crystal; symmetry; method; remark; enthalpy of formation [eV atom⁻¹]
Rb2TlTaSe4; I-42m; r2SCAN; -; -1.1
Sc2AsO2; I4/mmm; HSE06; doubtful: it includes the strain energy of another functional's geometry; -2.7
TiCuGe; P4/nmm, No. 129; BLYP; doubtful: it includes the strain energy of another functional's geometry; -0.3
TaNbPd₄; Pmmm, No. 47; PBEsol; -; -0.5
Ni2PtPd; P4/mmm; SCAN; doubtful: it includes the strain energy of another functional's geometry; -0.1
SrMgSe₂; R3̄m, No. 166; LDA; -; -1.7
BaGeF; R-3m; HSE06; -; -2.3
V₆AlGe; Pm3̄, No. 200; HSE06; -; -0.3